DFT results

## HoNiAl (space group P-62m), (0001) surface, ending in Ni2Al3 over Ho3Ni
DFT-r2SCAN results
work function φ: 4.36 eV

## OSc6Sn2(110) (space group Fm-3m, no. 225), top layer a half-occupied layer of Sc, then Sc2Sn2O
DFT-r2SCAN results
work function φ: 3.31 eV

## CaIrZn3(001) (space group P4/nmm, no. 129), top layer Zn, then 2 Ca and Ir
DFT-r2SCAN results
work function φ: 3.26 eV

## InNb4Ti(010) (space group Cmmm, no. 65), top layer TiIn, then Nb
DFT-r2SCAN results
work function φ: 4.38 eV

## Y6RuRh5 (space group Cmmm), (021) surface, ending in Rh over Y, Rh, Y and Ru
DFT-r2SCAN results
work function φ: 3.40 eV

## Al3Ti(101) (space group I4/mmm, no. 139), top layer a half-occupied layer of Al, then Al, Al, Al and Ti
DFT-r2SCAN results
work function φ: 4.38 eV

## Th2Ge (space group I4/mcm), (101) surface, ending in Th over Ge
DFT-r2SCAN results
work function φ: 2.97 eV

## Ga3Nd5(110) (space group I4/mcm, no. 140), top layer a half-occupied layer of Ga, then Nd4Ga2
DFT-r2SCAN results
work function φ: 3.35 eV

## IrLa2Mg4Rh(100) (space group Amm2, no. 38), top layer Mg, then LaIr
DFT-r2SCAN results
work function φ: 3.29 eV

## Ti3N (space group P6322), (10-10) surface, ending in 2 Ti over Ti2N
DFT-r2SCAN results
work function φ: 3.31 eV

## Rh5Ga2As (space group Pbam), (010) surface, ending in Rh over Ga
DFT-r2SCAN results
work function φ: 4.74 eV

## Hf2NbSi2(110) (space group P4/mbm, no. 127), top layer Si, then Hf2Si2
DFT-r2SCAN results
work function φ: 4.66 eV